Calculated properties

At the PBEsol on r2SCAN+rVV10 geometries level, a substrate-free ZrO$_2$ film 6 cation layers thick, cut parallel to the (-111) plane of the monoclinic P21/c crystal (H$_2$O coverage of 2 per face, 2 Al in place of Zr and 1 missing O per 44 Å² cell, dopants in the second cation plane from the surface) (remark: the same calculation in r2SCAN+rVV10 missed its lab check) shows a solute segregation energy E$_{segr}$ from the film's mid-thickness (negative for favourable segregation) of -0.408 eV per Al.
According to PBEsol on r2SCAN+rVV10 geometries, an unsupported (010) nanosheet comprising 6 cationic layers of orthorhombic Pca21-HfO$_2$ (polar axis c, 2×1 cell, bare, doped with 1 Al for Hf and 1 interstitial H per 53 Å² cell, dopants in the outermost cation layer at the face with the higher vacuum level before doping) (remark: the same calculation in r2SCAN+rVV10 missed its lab check) has a solute segregation energy E$_{segr}$ from the film's mid-thickness (negative for favourable segregation) of -1.256 eV per Al.